1. amorphous Ga-Zn mixed oxide with a molar Ga-to-Zn ratio of 1:5, Zn atom (neighbours O at 1.93, 1.95, 1.96 and 2.00 Å; nearest metal Ga at 2.96 Å; 2.84 Å from the defect) at an O vacancy (charge +1; the missing O was bonded to 1 Ga and 2 Zn; nearest metals Ga at 1.8 Å, Zn at 1.9 Å, Zn at 2.6 Å, Zn at 2.8 Å and Zn at 2.9 Å): LAK on r²SCAN geometries (remark: not checked against measurements; a learned potential made the glass; the isotropic part lacks core polarization; this form is never the stable one in HSE06) isotropic ⁶⁷Zn hyperfine coupling constant -9.3 MHz, principal value of A(⁶⁷Zn) with the smallest magnitude -8.7 MHz, ⁶⁷Zn hyperfine coupling Ayy (intermediate-magnitude principal value) -9.5 MHz, largest-magnitude principal component of the zinc-67 hyperfine interaction -9.7 MHz
2. amorphous Ga-Zn mixed oxide with a molar Ga-to-Zn ratio of 2:1, Zn atom (neighbours O at 1.93, 1.96, 1.96 and 2.00 Å; H at 1.71 Å; nearest metal Ga at 2.88 Å; 1.71 Å from the defect) at interstitial H (charge 0; as H on metal; nearest metals Zn at 1.7 Å, Ga at 1.9 Å, Ga at 2.6 Å, Zn at 2.8 Å and Ga at 3.4 Å): HSE06 on r²SCAN geometries (remark: a learned potential made the glass; the structure isn't a minimum in HSE06; the isotropic part lacks core polarization; this form is never the stable one in HSE06) isotropic ⁶⁷Zn hyperfine coupling constant -41.8 MHz, principal value of A(⁶⁷Zn) with the smallest magnitude -21.8 MHz, ⁶⁷Zn hyperfine coupling Ayy (intermediate-magnitude principal value) -44.8 MHz, largest-magnitude principal component of the zinc-67 hyperfine interaction -58.9 MHz